Calculated properties

interstitial H near the Al2O3–InP(001) interface (In-terminated InP) (0.7 Å into the amorphous Al2O3 from interface 2, the lower cation-terminated (001) face of InP against Al2O3, bonded to 1 O at charge +1, bonded to 1 In at charge -1) was studied in HSE06 hybrid DFT (remark: one site in one model; one charge is only metastable; includes a wider rearrangement of the stack; the H stays a proton, with its electrons on the stack's own atoms; its depth differs with its charge; this method missed its lab check), where its transition level above valence band of InP (+1/0) equals 2.54 eV, its transition level below conduction band of InP (+1/0) equals -1.22 eV, its transition level above valence band of amorphous Al2O3 (+1/0) equals 3.88 eV and its transition level below conduction band of amorphous Al2O3 (+1/0) equals 1.56 eV.